{"compound": "Cu2MoO4", "space_group": "I41/amd", "method": "r2SCAN+U", "formation energy [eV/atom]": -1.27}
{"compound": "CuHfRbS2Se", "space_group": "Cmcm", "method": "DD-r2SCANH with spin-orbit coupling", "computed band gap [eV]": 1.60}